Computed values

| formula | theory | remark | result |
|---|---|---|---|
| In2Se3-tet/ZrS3 heterobilayer | r²SCAN+rVV10 with HSE06 band edges | this method failed a lab check: barrier for holes | barrier height for holes going from ZrS3 to In2Se3-tet -1.116 eV |
| Mo0.75W0.25Se2 on PtSe2 | r²SCAN+rVV10 with HSE06 band edges | this method failed a lab check: barrier for holes | barrier height for holes going from PtSe2 to Mo0.75W0.25Se2 -0.292 eV |
| Mo0.25W0.75Se2 on MoSeS | r²SCAN+rVV10 with HSE06 band edges | this method failed a lab check: barrier for holes | barrier height for holes going from MoSeS to Mo0.25W0.75Se2 -0.928 eV |
| W0.25Mo0.75Se2/MoTeSe heterobilayer | r²SCAN+rVV10 with HSE06 band edges | this method failed a lab check: barrier for holes | barrier height for holes going from MoTeSe to W0.25Mo0.75Se2 -0.223 eV |
| Bi2Te3/InSe heterobilayer | r²SCAN+rVV10 with HSE06 band edges | this method failed a lab check: barrier for holes | barrier height for holes going from InSe to Bi2Te3 -0.809 eV |
| In2Se3-tet/PtSSe heterobilayer | r²SCAN+rVV10 with HSE06 band edges | this method failed a lab check: barrier for holes | barrier height for holes going from PtSSe to In2Se3-tet -0.500 eV |
| MoTeSe/ZrS2 heterobilayer | r²SCAN+rVV10 with HSE06 band edges | this method failed a lab check: barrier for holes | barrier height for holes going from ZrS2 to MoTeSe -1.136 eV |
| PtTe2/MoS2 heterobilayer | r²SCAN+rVV10 with HSE06 band edges | this method failed a lab check: barrier for holes | barrier height for holes going from MoS2 to PtTe2 -1.603 eV |